* NiSe (P42/mmc): r2SCAN meta-GGA theoretical density 6.17 g cm⁻³, atomization energy per atom 3.82 eV atom⁻¹, electronic DOS g(E_F) 0.271 per eV per atom [expt.: NiSe (phase not stated): density 7.2 g/cm³ (300 K), cohesive energy 728 kJ/mol (heats of formation)]
* Nb₂MoO₆ (P2₁/c, monoclinic): r2SCAN meta-GGA theoretical density 6.01 g cm⁻³, atomization energy per atom 6.50 eV atom⁻¹